DFT results

[PET-OMat-S (machine-learned potential)] Hf2Zr2NbN5 (#166) (remark: without LO-TO splitting): highest phonon wavenumber at q = 0 (without LO–TO splitting) = 531 1/cm
[HSE06] Y5NiSe4 (#87), +1.6% biaxial strain in the (001) plane: calculated bandgap = 0.00 eV
[PBEsol] C11b Cr2Al (#139), -2% uniaxial strain along [100]: near-Fermi-level density of states (DOS, window half-width ≈ 0.2 eV) = 0.859 states/eV per atom, mean Fermi velocity ⟨v_F⟩ = 2.738 10⁵ m/s, ΔE vs. the undeformed cell = 4.688 meV atom⁻¹, uniaxial normal stress (compression negative) = -6.297 GPa
[HSE06] Ca3Zn3Hg (#44): V/N = 26.1 Å^3/atom
[HSE06] Sn2ZnO2Cl2 (#12): D_calc = 4.579 g cm⁻³, average nearest-neighbor distance = 2.217 Å, lattice parameter along the a axis = 11.84 Å, cell length b = 3.589 Å, c lattice constant = 8.172 Å, lattice angle β of the conventional cell = 122.1 deg
[LDA] beta-cristobalite SiO2 (#122), +2.4% biaxial strain in the (100) plane, other dimensions held: ΔE vs. the undeformed cell = 4.985 meV atom⁻¹, average of the two in-plane principal stresses (tension taken as positive) = 2.489 GPa
[r2SCAN] Ba3SiO (#74) (remark: doubtful: the gap is so narrow that the bands may be inverted): harmonic mean of the directional hole effective masses = 0.207 m_e
[PBEsol+DMFT] SnVS2Se2 (#164): largest paramagnetic-state d-shell local moment at long times = 0.934 Bohr magnetons, maximum equal-time d-shell moment = 1.988 Bohr magnetons, quasi-particle mass in units of the bare band mass = 1.906
[mBEEF] Pb4SnSe3Te2 (R-3m) (remark: doubtful: it includes the strain energy of another functional's geometry): formation energy per atom = -0.43 eV/atom
[PBEsol] Ru2Ir9Co (#123), -2.4% biaxial strain in the (001) plane: (001) out-of-plane strain = 1.970 %
[r²SCAN+D3(BJ)] CsGeBiI6 (P312) (remark: doubtful: it includes the strain energy of another functional's geometry): formation energy per atom = -0.96 eV/atom
[SG4] SnTe2 (#205): C11 = 19.30 GPa, C12 = 38.39 GPa, C44 = 0.60 GPa
[SevenNet-l3i5 (machine-learned potential)] MgY2HfO6 (R3) (remark: without LO-TO splitting): highest phonon wavenumber at q = 0 (without LO–TO splitting) = 648 1/cm
[SevenNet-0 (machine-learned potential)] RuNi3Ti3Al (R3m) (remark: without LO-TO splitting): highest phonon wavenumber at q = 0 (without LO–TO splitting) = 313 1/cm
[r2SCAN] Ba2ZnS3 (#62), -0.8% biaxial strain in the (001) plane: electron band mass = 0.56 m_e
[HSE06+D3] C12H12N2Te2 (#2), at 1 GPa: calculated minimum direct band gap = 2.131 eV
[HSE06] Sc2CS (#115) (remark: doubtful: it includes the strain energy of another functional's geometry): formation energy per atom = -1.09 eV/atom
[Tersoff (force field)] ordered Si0.3Ge0.7 (#119), +1.6% uniaxial strain along [100]: ΔE vs. the undeformed cell = 2.480 meV atom⁻¹, uniaxial normal stress (compression negative) = 2.283 GPa
[PET-MAD-S 1.6 (machine-learned potential)] BeHgSn2As4 (#82): bulk elastic modulus = 60 GPa
[PBEsol+SOC] La2ScFeO6 (P-6m2): net magnetic moment μ = 0.50 μB/atom
[PBEsol] ordered SnS0.75Te0.25 (#65), at 6 GPa: V/N = 23.2 Å^3/atom
[PBEsol] Nb2V2Pt (#6), Pm order with 55% unlike pairs: near-Fermi-level density of states (DOS, window half-width ≈ 0.4 eV) = 1.122 states/eV per atom, total-energy difference E − E(ordered P2/m) = 9.478 meV atom⁻¹
[optB88-vdW] Sr4Ir4Ga2SiGe (I4mm): near-Fermi-level density of states (DOS, window half-width ≈ 0.4 eV) = 0.475 states/eV per atom
[B3PW91] CrVF6 (#148): V/N = 12.9 Å^3/atom
[MACE-MPA-0 (machine-learned potential)] Ti8CoPd3 (#123): G_Hill = 51.79 GPa, Young's modulus (Voigt–Reuss–Hill average) = 140.3 GPa, C11 = 226.1 GPa, C12 = 112.2 GPa, C13 = 143.2 GPa, C33 = 198.4 GPa
[HSE06] Ta2MoSi2C5 (P3m1), P3m1 order with 21% unlike pairs (remark: doubtful: it includes the strain energy of another functional's geometry): formation energy per atom = 0.13 eV/atom
[PET-OMat-S (machine-learned potential)] SnNi3S4 (P-43m): longitudinal sound velocity v_l (polycrystalline) = 3.601 km s⁻¹, transverse acoustic velocity v_T in polycrystalline form = 1.872 km s⁻¹, Debye characteristic temperature from elastic data = 240.0 K
[LDA] BaSbO3 (Pm-3m), at 2 GPa: near-Fermi-level density of states (DOS, window half-width ≈ 0.2 eV) = 0.142 states/eV per atom, G_Hill = 81.40 GPa, Young's modulus (Voigt–Reuss–Hill average) = 206.4 GPa, C11 = 285.8 GPa, C12 = 79.52 GPa, C44 = 69.45 GPa
[r2SCAN] ZrNbCrC (#187): V/N = 15.0 Å^3/atom
[LDA] C9H7As3 (#2): calculated minimum direct band gap = 0.860 eV
[HSE06] Bi2O2S (#58), +1.5% biaxial strain in the (100) plane, other dimensions held: calculated minimum direct band gap = 2.071 eV
[r²SCAN+D3(BJ)] C4H6N4O3S2 (#2), at 6 GPa (remark: doubtful): harmonic mean of the directional hole effective masses = 4.008 m_e